| Compound | Symmetry | Case | Functional | Remark | Surface formation energy [J/m²] |
|---|---|---|---|---|---|
| BaScSbS | P4/nmm | (001)-oriented surface | r2SCAN+rVV10 | - | 0.35 |
| CuHgZnAlTe4 | I-4 | (110)-oriented surface | r2SCAN+rVV10 | may be polar | 0.49 |